We ran r²SCAN-D4//ωB97X-D3(BJ) on gaseous SiBr2I (name: dibromoiodosilyl radical) and found that its adiabatic ionisation potential (AIP) is 7.56 eV. We ran CCSD(T)//ωB97X-D3(BJ) on the polar dissociation of an isolated SnCl3Br molecule to SnCl3⁺ and Br⁻ by electron impact (remark: not checked against measurements) and found that its 0 K thermochemical threshold energy is 8.44 eV.